First-principles data

AlBAs2 (No. 160), at 20 GPa
functional: LDA
volume: 15.0 A^3/atom

PtNi3O6 (No. 146), +3% biaxial strain parallel to (0001)
functional: r2SCAN
frequency of the lowest Γ-point optical mode (negative values denote imaginary frequencies): 174.5 cm^-1

InGa2P2As (No. 1)
functional: PET-OMAD-S+D3(BJ) (machine-learned potential)
longitudinal acoustic velocity (polycrystalline average): 4.975 km/s
transverse sound velocity vt of the polycrystalline aggregate: 2.699 km/s
θD from elastic constants: 320.2 K

Hf2RuN3 (No. 71), fixed Hf2NbN3 cell
functional: HSE03+SOC
calculated electronic band gap: 0.00 eV

ordered ScP0.5Sb0.5 (No. 123)
functional: LDA (VWN)
electronic density of states near the Fermi level (within about 0.2 eV): 0.142 states/eV per atom

MgCaO2 (No. 166), -0.8% biaxial strain parallel to (0001)
functional: r2SCAN
lattice strain Δd/d0 of the (0001) planes: 0.374 %

Zr2NiGe (No. 11)
functional: PBEsol
K0: 144 GPa

PbCaS2 (R-3m)
functional: PET-OMat-S (machine-learned potential)
formation energy from the elements: -1.33 eV/atom

h-BN (P63/mmc), -0.75% uniaxial strain along [1-100]
functional: GFN1-xTB (tight binding)
frequency of the lowest Γ-point optical mode (negative values denote imaginary frequencies): 10.13 cm^-1

orthorhombic Cu2GeSe3, +1% biaxial strain parallel to (010)
functional: HSE12s
E_strained − E_unstrained: 1.569 meV atom⁻¹
mean in-plane normal stress in the tension-positive convention: 1.141 GPa

KTlI2 (R3m)
functional: HSE06
θD from elastic constants: 101.1 K

beta-MgAgSb (P4/nmm)
functional: r²SCAN-L
remark: doubtful: it includes the strain energy of another functional's geometry
formation energy from the elements: -0.20 eV/atom

PbSc2HfO6 (No. 146)
functional: PBEsol
stiffness matrix element C33: 200.0 GPa
stiffness matrix element C44: 57.69 GPa
Poisson's ratio (Hill): 0.318
longitudinal acoustic velocity (polycrystalline average): 5.640 km/s
transverse sound velocity vt of the polycrystalline aggregate: 2.911 km/s
θD from elastic constants: 414.4 K

ordered La3P2Te0.5Se0.5 (No. 12)
functional: PET-OMat-S (machine-learned potential)
volume: 28.8 A^3/atom

MgScZr2 (No. 25)
functional: r2SCAN
electronic density of states near the Fermi level (within about 0.2 eV): 0.899 states/eV per atom
Fermi velocity averaged over the Fermi surface: 2.474 10⁵ m/s
polarization-averaged intraband plasma energy: 2.650 eV
orientationally averaged ρλ figure of merit: 22.40 10⁻¹⁶ Ω m²

AgCuAl2Te4 (I-42m)
functional: DD-RSH-CAM
calculated electronic band gap: 1.48 eV

MgCd2Te3 (No. 36), -0.75% strain applied along the [001] axis
functional: TM
E_strained − E_unstrained: 0.326 meV atom⁻¹
uniaxial tensile stress (negative in compression): -0.353 GPa

NaLuS2 (R-3m), +1.5% biaxial strain in the (0001) plane
functional: HSE06
calculated Eg^dir: 4.364 eV

Pd2Ni4AgAuSn4 (No. 71)
functional: HSE06
electronic density of states near the Fermi level (within about 0.4 eV): 0.333 states/eV per atom
maximum phonon frequency at Γ (simulation cell): 248.2 cm^-1
PdNi2AgSn2–PdNi2AuSn2 mixing energy (Cmmm endmembers as reference): 1.355 meV atom⁻¹

Ti2WC2Si (No. 186)
functional: PBEsol
frequency of the lowest Γ-point optical mode (negative values denote imaginary frequencies): 69.91 cm^-1
300 K lattice-scattering resistivity in the basal plane: 23.31 uOhm cm
ρph(300 K) along c: 37.80 uOhm cm
EPC constant λ: 0.444
electron mean free path (EMFP) at room temperature: 7.685 nm

Ta6Cr2FeCo3 (No. 71)
functional: HSE06
magnetization M: 0.45 μB/atom

CdI2-type SiS2, +3% (0001) biaxial strain, out-of-plane dimension fixed
functional: GLLB-SC
calculated electronic band gap: 2.56 eV

MgAgZn2Se4 (No. 121)
functional: MS0
remark: doubtful: it includes the strain energy of another functional's geometry
formation energy from the elements: -0.61 eV/atom

ordered Nb0.5Ta0.5C (No. 166)
functional: r2SCAN
basal-plane resistivity scaling figure of merit (ρ0λ): 7.667 10⁻¹⁶ Ω m²
ρ0λ along c: 9.266 10⁻¹⁶ Ω m²

L12 TiAl3 (No. 221), +0.5% biaxial strain parallel to (001)
functional: PET-MAD-S 1.6 (machine-learned potential)
E_strained − E_unstrained: 0.350 meV atom⁻¹
mean in-plane normal stress in the tension-positive convention: 0.806 GPa

Pb2ZnSnTe4 (No. 166), fixed Pb2CdSnTe4 cell
functional: OFR2
electronic density of states near the Fermi level (within about 0.2 eV): 0.034 states/eV per atom

CaHfSb (No. 129)
functional: AM05+SOC
formation energy from the elements: -0.68 eV/atom

Rb3GaP2O8 (C2/m)
functional: r2SCAN
mean first-shell distance at the Rb site: 2.948 Å

Pb3HgSe2Te2 (No. 156)
functional: HSE12
calculated Eg^dir: 1.458 eV

FrLiHgS2 (No. 119)
functional: PBEsol
average electron effective mass: 0.16 m0

C4O6 (No. 14), at 2 GPa
functional: HSE06+D3(BJ)
calculated Eg^dir: 5.255 eV

CsRbSn2O3 (No. 166), -1.6% biaxial strain parallel to (10-10)
functional: SCAN+rVV10
calculated electronic band gap: 1.18 eV